Calculated properties

According to r2SCAN+U shifted to the HSE06 gap, trigonal Sc4V2O9 in P-3c1 has a no(589 nm) of 2.13 and a refractive index nc at 589 nm of 2.07. At the r2SCAN shifted to the HSE06 gap level, Cs2Pt(CN)4Br2 in C2/c shows a principal refractive index at 589 nm (6° from a) of 1.74, a refractive index at 589 nm nearly normal to the ab plane of 1.82 and a n (E ∥ b, λ = 589 nm) of 1.90. According to r2SCAN+rVV10 shifted to the HSE06 gap, KTlMgBr4 in P21/m has a n (E ∥ b, λ = 589 nm) of 1.85, a refractive index at 589 nm nearly parallel to a* of 1.87 and a refractive index at 589 nm at 7° to the c axis of 1.89. At the r2SCAN shifted to the HSE06 gap level, triclinic Rh(SO4)F in P-1 shows a principal refractive index at 589 nm (39° from a) of 2.02, a principal refractive index at 589 nm (52° from a) of 2.08 and a n(589 nm) at 50° from the b axis of 2.13. According to r2SCAN+rVV10 shifted to the HSE06 gap, monoclinic MgGaAlTe2Se2 in C2 has a principal refractive index at 589 nm (14° from a) of 2.71, a n (E ∥ b, λ = 589 nm) of 2.75 and a refractive index at 589 nm at 29° to the c axis of 2.77. According to r2SCAN shifted to the HSE06 gap, orthorhombic Lu2TiO5 in Pnma has a refractive index at 589 nm for light polarized along a of 2.04, a n (E ∥ b, λ = 589 nm) of 2.02 and a refractive index nc at 589 nm of 2.05. According to r2SCAN shifted to the HSE06 gap, orthorhombic strontium selenate in Cmcm has a refractive index at 589 nm for light polarized along a of 1.67, a n (E ∥ b, λ = 589 nm) of 1.71 and a refractive index nc at 589 nm of 1.66. At the r2SCAN shifted to the HSE06 gap + spin-orbit coupling level, orthorhombic Ba2BiAlSe5 in Cmc2_1 shows a refractive index at 589 nm for light polarized along a of 3.41, a n (E ∥ b, λ = 589 nm) of 3.26 and a refractive index nc at 589 nm of 3.15. At the r2SCAN shifted to the HSE06 gap level, monoclinic silver vanadium phosphorus oxide in C2/m shows a n (E ∥ b, λ = 589 nm) of 2.11, a refractive index nc at 589 nm of 2.15 and a refractive index at 589 nm for light polarized along a of 2.34. According to r2SCAN shifted to the HSE06 gap, tetragonal ordered Hf0.5Zr0.5O2 in P4/nbm has a no(589 nm) of 2.17 and a refractive index nc at 589 nm of 2.21. According to r2SCAN shifted to the HSE06 gap, tetragonal CdAlRhS4 in P4_122 has a no(589 nm) of 2.94 and a refractive index nc at 589 nm of 3.00. At the r2SCAN+rVV10 shifted to the HSE06 gap level, rhombohedral AcHICl in R3m shows a no(589 nm) of 2.10 and a refractive index nc at 589 nm of 2.05.